Formula  Symmetry  System  Theory  Remark  Result  experiment
In2AlPAs2  Imm2, no. 44  -  PBEsol+D3(BJ)  -  hole effective mass (harmonic mean over directions) 0.125 m_e  -
HfZr3O8  P-4m2, no. 115  -  DFT (PBE)  doubtful  hole effective mass (harmonic mean over directions) 1.477 m_e  -
hexagonal LaH3O3  P63/m, no. 176  -  DFT (r2SCAN)  -  hole effective mass (harmonic mean over directions) 1.106 m_e  -
Ga2AlN3  Cc, no. 9  -  DFT (PBE)  -  hole effective mass (harmonic mean over directions) 0.467 m_e  -
InGa3Se4  Cm, no. 8  ε_biax = +0.8% in the (100) plane  GLLB-SC  -  hole effective mass (harmonic mean over directions) 0.269 m_e  -
ScBiSb2S6  -  sheet  DFT (PBEsol)  -  hole effective mass (harmonic mean over directions) 0.815 m_e  -
Pb2SnTiO6  I4/m  -  DFT (r2SCAN)  doubtful  hole effective mass (harmonic mean over directions) 0.702 m_e  -
10H-ZnS  P63mc, no. 186  -3% strain along [1-100], no Poisson relaxation  DFT (PBEsol)  -  hole effective mass (harmonic mean over directions) 0.403 m_e; energy relative to the unstrained structure 7.929 meV per atom; applied uniaxial stress (σ > 0 for tension) -4.036 GPa  unstrained ZnS (phase not stated): hole mass = 0.59 m_e
Y2ScInN4  P2/m, no. 10  -  DFT (PBEsol)  -  hole effective mass (harmonic mean over directions) 0.396 m_e; Hill-averaged shear modulus GH 110.6 GPa; Young's modulus (Voigt–Reuss–Hill average) 275.3 GPa; Poisson's ratio (Hill) 0.245; aggregate compressional wave velocity VP 7.240 km/s  -
In3Al2P5  I-4m2, no. 119  ε_biax = +2% in the (001) plane  r²SCAN+D4  -  hole effective mass (harmonic mean over directions) 0.266 m_e  -
BaSrHf2O6  Pmm2, no. 25  -  DFT (PBEsol)  doubtful  hole effective mass (harmonic mean over directions) 1.159 m_e  -
LuNaSSe  I41md, no. 109  [110] axis strained uniaxially by +1.5%  r²SCAN+D3(BJ)-ATM  -  hole effective mass (harmonic mean over directions) 0.443 m_e; energy relative to the unstrained structure 1.489 meV per atom; applied uniaxial stress (σ > 0 for tension) 1.428 GPa  -
GeSi7  Amm2, no. 38  ε_biax = -1% in the (100) plane  rSCAN  -  hole effective mass (harmonic mean over directions) 0.210 m_e  -
GeSi3O8  C2  -  DFT (PBE)  -  hole effective mass (harmonic mean over directions) 2.239 m_e  -
PbFCl-type BaFI  -  [100] axis strained uniaxially by +0.8%  PBE+D3  doubtful  hole effective mass (harmonic mean over directions) 0.893 m_e  -
AlScO3  P3m1, no. 156  -  DFT (PBE)  doubtful  hole effective mass (harmonic mean over directions) 6.752 m_e  -
rock-salt MgS  -  ε_biax = +1% in the (001) plane  WC  -  hole effective mass (harmonic mean over directions) 0.487 m_e  -
SnGa4Se7  Pc  +1% uniaxial strain along [001], other dimensions held  DFT (r2SCAN)  doubtful  hole effective mass (harmonic mean over directions) 1.563 m_e  -
cubic KCdF3  Pm-3m, no. 221  at 6 gigapascals  DFT (LDA)  doubtful  hole effective mass (harmonic mean over directions) 0.878 m_e  -
Sc2SeTe2  -  sheet  DFT (PBEsol)  -  hole effective mass (harmonic mean over directions) 0.172 m_e  -
rhombohedral BaTiO3  R3m  -  DFT (PBE)  doubtful  hole effective mass (harmonic mean over directions) 1.610 m_e  -
MgZnO2  R-3m, no. 166  ε_biax = +1% in the (0001) plane  RPBE  -  hole effective mass (harmonic mean over directions) 1.273 m_e; energy relative to the unstrained structure 1.886 meV per atom; direction-averaged in-plane stress σip (positive for tension) 3.096 GPa  -
InBiSb4Se6Te3  -  nanosheet, +2.4% equibiaxial in-plane strain  DFT (PBEsol)  -  hole effective mass (harmonic mean over directions) 0.634 m_e; energy relative to the unstrained structure 7.971 meV per atom; average in-plane stress (tensile positive) 1.769 N/m  -
ScYN2  P3m1, no. 156  -  DFT (PBEsol)  -  hole effective mass (harmonic mean over directions) 0.433 m_e; Hill-averaged shear modulus GH 50.88 GPa; Young's modulus (Voigt–Reuss–Hill average) 136.3 GPa; elastic stiffness c11 193.9 GPa; elastic stiffness c12 150.4 GPa  -